Simulation summary

Calculations on Cu2PdWTe4 in P-42m (temperature: 300, bands: hse06, carriers: electrons, doping: 19) with AMSET (r2SCAN's bands fitted to HSE06's, with spin-orbit coupling) yield a Seebeck coefficient with 10¹⁹ electrons per cm³ at 300 K by AMSET of -434 μV/K, a peak power factor with electrons at 300 K by AMSET of 22.5 μW/(cm K²) and a peak figure of merit with electrons at 300 K for an assumed lattice of 0.50.
Calculations on LuCuCd2Se4 in R3m with AMSET (r2SCAN's bands fitted to HSE06's, with spin-orbit coupling) yield a Seebeck coefficient with 10¹⁹ electrons per cm³ at 300 K by AMSET of -105 μV/K, a conductivity with 10¹⁹ electrons per cm³ at 300 K by AMSET of 558 S/cm, a mobility of electrons at 300 K by AMSET along the second-best axis of 335 cm²/(V s), a rate at which polar phonons scatter electrons in the pure crystal at 300 K of 33.5 per ps and a share of polar phonons in the pure crystal's scattering of electrons at 300 K of 96 %.
Calculations on chalcopyrite ZnSiN2 (temperature: 300, carriers: electrons, doping: 19) with AMSET in r2SCAN with spin-orbit coupling yield a Seebeck coefficient with 10¹⁹ electrons per cm³ at 300 K by AMSET of -205 μV/K.
With AMSET (r2SCAN's bands fitted to HSE06's, with spin-orbit coupling), we obtain for sulvanite Cu3NbSe4 in P-43m a Seebeck coefficient with 10¹⁹ electrons per cm³ at 300 K by AMSET of -442 μV/K, a conductivity with 10¹⁹ electrons per cm³ at 300 K by AMSET of 69 S/cm, a rate at which polar phonons scatter electrons in the pure crystal at 300 K of 8.1 per ps and a share of polar phonons in the pure crystal's scattering of electrons at 300 K of 65 %.
With AMSET (r2SCAN's bands fitted to HSE06's, with spin-orbit coupling), we obtain for Mg2GeO4 in Imma (temperature: 300, bands: hse06, carriers: electrons, doping: 19) a Seebeck coefficient with 10¹⁹ electrons per cm³ at 300 K by AMSET of -140 μV/K, a peak power factor with electrons at 300 K by AMSET of 3.6 μW/(cm K²) and a peak figure of merit with electrons at 300 K for an assumed lattice of 0.10.
With AMSET (r2SCAN's bands fitted to HSE06's, with spin-orbit coupling), we obtain for BaAgTeBr in P4/nmm (temperature: 300, bands: hse06, carriers: electrons, doping: 19) a Seebeck coefficient with 10¹⁹ electrons per cm³ at 300 K by AMSET of -178 μV/K, a peak power factor with electrons at 300 K by AMSET of 5.9 μW/(cm K²) and a peak figure of merit with electrons at 300 K for an assumed lattice of 0.14.
With AMSET in r2SCAN, we obtain for perovskite KTaO3 (temperature: 300, carriers: electrons, doping: 19) a Seebeck coefficient with 10¹⁹ electrons per cm³ at 300 K by AMSET of -302 μV/K.
With AMSET (r2SCAN's bands fitted to HSE06's, with spin-orbit coupling), we obtain for zinc-blende InP in F-43m (temperature: 300, bands: hse06, carriers: electrons, doping: 19) a Seebeck coefficient with 10¹⁹ electrons per cm³ at 300 K by AMSET of -70 μV/K, a peak power factor with electrons at 300 K by AMSET of 9.3 μW/(cm K²) and a peak figure of merit with electrons at 300 K for an assumed lattice of 0.22.
With AMSET (r2SCAN's bands fitted to HSE06's, with spin-orbit coupling), we obtain for Bi3Se2S2Cl in C2/m a Seebeck coefficient with 10¹⁹ electrons per cm³ at 300 K by AMSET of -164 μV/K, a rate at which polar phonons scatter electrons in the pure crystal at 300 K of 94.4 per ps and a share of polar phonons in the pure crystal's scattering of electrons at 300 K of 96 %.